At the ωB97M-V//ωB97X-D3(BJ) level, the product complex of the gas-phase protolysis Al(CH3CH(CH3)O)(CH3)2 + HBr → Al(CH3)2Br + CH3CH(CH3)OH (calculated as a singlet) (remark: not checked against measurements) shows an enthalpy at 298 K relative to the separated reactants of -131.6 kJ/mol.
According to PBE0-D3(BJ)//ωB97X-D3(BJ), the reactant-side complex in the gas-phase protolytic ligand exchange RhF6 + (CH3)3CNH2 → Rh((CH3)3CNH)F5 + HF (spin multiplicity 4) (remark: not checked against measurements) has an enthalpy at 298 K relative to the separated reactants of -210.5 kJ/mol.
According to r2SCAN-D4//ωB97X-D3(BJ), the product complex of the gas-phase ligand exchange BCl2CH3 + Al(CH3)3 → BCl(CH3)2 + Al(CH3)2Cl (singlet) (remark: not checked against measurements) has an enthalpy at 298 K relative to the separated reactants of -154.1 kJ/mol.
At the PW6B95-D3(BJ)//ωB97X-D3(BJ) level, the reactant complex of the gas-phase oxidative addition Rh(acac) + HF → RhH(acac)F (triplet; acac: acetylacetonate) (remark: not checked against measurements; a ground state's spin is unsure) shows an enthalpy at 298 K relative to the separated reactants of -45.0 kJ/mol.